| Compound | Symmetry | System | Functional | Result |
|---|---|---|---|---|
| AlAuCs₂H₆ | Cm | - | DFT-r2SCAN | min. optical phonon freq. at Γ (imag. as negative) 34.47 cm⁻¹; one-third of the trace of the high-frequency dielectric tensor 2.933; static refractive index n(0) averaged over directions 1.713 |
| BaPtAlSn2 | Imm2 | - | DFT-PBEsol | min. optical phonon freq. at Γ (imag. as negative) 37.58 cm⁻¹ |
| InPO₄ | I4̄ | - | DFT-PBEsol | min. optical phonon freq. at Γ (imag. as negative) 99.64 cm⁻¹ |
| RhKSe₂ | R3m | (0001) in-plane biaxial strain of +1.5% | HSE12 | min. optical phonon freq. at Γ (imag. as negative) 97.04 cm⁻¹ |
| hexagonal close-packed Pt | - | - | DFT (LDA) | min. optical phonon freq. at Γ (imag. as negative) 29.34 cm⁻¹ |
| Zn₂BeHgS₂Se₂ | P2 | +1.5% [001]/[010] shear strain | PET-MAD-S 1.6 (machine-learned potential) | min. optical phonon freq. at Γ (imag. as negative) 44.15 cm⁻¹ |
| Ga₇Cu | Fm3̄m | constrained to the AgGa₇ lattice | PET-OMat-S (machine-learned potential) | min. optical phonon freq. at Γ (imag. as negative) -47.76 cm⁻¹ |
| V₅Ta | Cmmm | - | DFT-PBEsol | min. optical phonon freq. at Γ (imag. as negative) 141.8 cm⁻¹ |